Computed values

When Re in solid solution in niobium mononitride (P-6m2, #187) (chemical potentials bounded by the elemental phases or spontaneous vacancy formation, competing compounds not considered) is calculated with RPBE on r2SCAN geometries (remark: not checked against measurements), the equilibrium E_a for interstitial diffusion from the ground-state site, Nb-rich is 10.43 eV and the equilibrium E_a for interstitial diffusion from the ground-state site, N-rich is 12.34 eV.

When Zn in solid solution in titanium disilicide (Cmcm, #63) (chemical potentials bounded by the elemental phases or spontaneous vacancy formation, competing compounds not considered) is calculated with RPBE on r2SCAN geometries (remark: not checked against measurements), the equilibrium E_a for interstitial diffusion from the ground-state site, Ti-rich is 5.50 eV and the equilibrium E_a for interstitial diffusion from the ground-state site, Si-rich is 4.81 eV.